With DFT-r2SCAN, we obtain for Al2In3P5 (No. 160) a volume per atom of 23.5 A^3/atom.